| formula | case | functional | remark | shortest edge of the pseudocubic cell [Å] | middle edge of the pseudocubic cell [Å] | longest edge of the pseudocubic cell [Å] |
|---|---|---|---|---|---|---|
| HfO2 in the tetragonal P42/nmc structure with In replacing 18.8% of the cations, charge-balanced by vacancies on 4.69% of the O sites | zero pressure, one Hf26In6O61 SQS | LDA | not checked against measurements; the tetragonal cell is distorted, and is tetragonal only on average | 5.039 | 5.057 | 5.061 |